We ran r2SCAN on Al₂Ni₄ScTa (P4/mmm, No. 123) and found that its plasma frequency ωp is 4.13 eV, its square root of the mean-square Fermi velocity is 3.75 ×10⁵ m/s, its ρλ is 11.3 ×10⁻¹⁶ Ω m², its ħω_p,min is 4.12 eV, its ωp,max is 4.14 eV and its ρ × λ (best axis) is 11.2 ×10⁻¹⁶ Ω m².
We ran HSE06 on K2TaCl6 (Fm-3m) and found that its calculated smallest direct band-gap energy Eg,dir is 1.46 eV.
When C₁₁H₉ClN₂ (P1̄, No. 2) is calculated with r2SCAN+rVV10, the elastic constant C44 is 8.3 GPa, the elastic constant C55 is 6.1 GPa, the elastic constant C66 is 3.1 GPa, the elastic constant C14 is -1.2 GPa, the elastic constant C15 is 0.1 GPa and the elastic constant C16 is 1.0 GPa.
When As₂Ba₂S₅ (Pca2₁, No. 29) is calculated with r2SCAN with spin–orbit coupling, the magnitude of the valence-band spin splitting is 0.00 meV and the spin splitting ΔCB is 0.00 meV.
We ran r2SCAN+U on Na2CuMnO4 (P2/m) and found that its conduction-band effective mass is 2.60 m_e.
We ran r2SCAN on Li₄GeO₄ (lithium orthogermanate) (Cmcm, No. 63) and found that its m*_DOS (electrons) is 0.58 m_e, its NC (300 K) is 1.1e+19 per cm³, its energy separation to the next conduction band is 1.62 eV, its hole effective mass is 3.4 m_e, its hole density-of-states effective mass is 4.9 m_e and its effective density of states in the valence band at 300 K is 2.8e+20 per cm³.
We ran r2SCAN on LaAuGa3 (Cmcm) and found that its number of electrons in occupied 5d states per La atom is 2.1, its occupied La 5d band centre relative to EF is -2.52 eV, its number of electrons in occupied 4f states per La atom is 0.2, its occupied La 4f band centre relative to EF is -1.72 eV, its number of electrons in occupied 5d states per Au atom is 9.5 and its occupied Au 5d band centre relative to EF is -5.46 eV.
When C₂Sc₂Zr (R3̄m, No. 166) is calculated with r2SCAN, the absorptive part of the interband relative permittivity at 0.5 eV is 24, the absorptive part of the interband relative permittivity at 0.75 eV is 15, the absorptive part of the interband relative permittivity at 1 eV is 14, the absorptive part of the interband relative permittivity at 1.25 eV is 12, the absorptive part of the interband relative permittivity at 1.5 eV is 9.7 and the absorptive part of the interband relative permittivity at 2 eV is 7.3.
We ran r2SCAN+rVV10 on W2MoTe2Se2S2 (P3m1) and found that its minimum W–S interatomic distance is 2.44 angstrom, its minimum Mo–Se interatomic distance is 2.53 angstrom and its minimum W–Te interatomic distance is 2.69 angstrom.
When AgF₁₁Nb₂ (Ibam, No. 72) is calculated with r2SCAN, the volume per atom is 15.2 Å3/atom.
We ran r2SCAN+rVV10 on AsCsMn (P4/nmm, No. 129) and found that its principal EFG component Vzz at the Cs site is 0.135 ×10²¹ V/m², its Cs-site field-gradient asymmetry parameter is 0.00, its Cs quadrupolar coupling constant CQ (absolute value) is 0.011 MHz, its highest Cs NQR frequency is 0.002 MHz, its principal EFG component Vzz at the Mn site is 2.53 ×10²¹ V/m² and its Mn-site field-gradient asymmetry parameter is 0.00.
When Ti3V5O16 (Cm) is calculated with r2SCAN+U shifted to the HSE06 gap, the calculated excess of the optical onset over the energy gap is 0.11 eV, the optical absorption edge at 10 μm⁻¹ (direct transitions only) is 2.53 eV, the linear absorption coefficient (direct transitions, 589 nm) is 0.00 per μm and the limiting efficiency of a 0.5-micrometre-thick solar cell based on the direct absorption spectrum is 15.7 %.